HSE06 predicts that Er2TeSe2 [Immm, #71] (remark: 4f levels left out) has a calculated band-gap energy of 2.0 eV.
HSE06 gives CaZr4O9 [C2/m, #12] a calculated band-gap energy of 3.5 eV.
HSE06 gives CdS2O6F2 [P-3, #147] a calculated band-gap energy of 6.6 eV.
r2SCAN gives ε-VO(PO4) [Cc, #9] a calculated band-gap energy of 2.0 eV.